{"formula": "polar orthorhombic HfO2", "sg": "Pca21", "case": "La-H pair (La_Hf–H_i), charge -1, spin 1/2, about C1 symmetry, nucleus: O with 1 H at 1.61 Å, 2 Hf at 2.03 to 2.09 Å and 1 La at 2.26 Å, 1.61 Å from the atom with the most spin", "xc": "HSE", "remark": "this charge is never the stable one; the electron may be partly the host's own", "net p spin on the atom (in its PAW sphere) [electrons]": 0.211}